Task: estimate the r2SCAN+U result for Fe2Mg7O9 (space group C2).
Answer: volume 9.5 Å3/atom

Q: What does r2SCAN give for Al3CoTi2 (space group P-4m2)?
A: The volume is 14.8 Å3/atom.

Task: estimate the r2SCAN+rVV10 result for K5PS (space group P63/mmc).
Answer: volume 34.3 Å3/atom

Q: What does r2SCAN+U give for CuNbWO6 (space group R3)?
A: The volume is 12.0 Å3/atom.

Task: estimate the r2SCAN result for NaOH·H2O (space group P21/c).
Answer: volume 9.2 Å3/atom

Task: estimate the r2SCAN result for Al2ZnSiN4 (space group Pnma).
Answer: volume 10.5 Å3/atom

Task: estimate the r2SCAN+rVV10 result for Bi12Ca2Se21 (space group R-3).
Answer: volume 28.6 Å3/atom

Task: estimate the r2SCAN result for Ta2Ti2LiN5 (space group R-3m).
Answer: volume 10.0 Å3/atom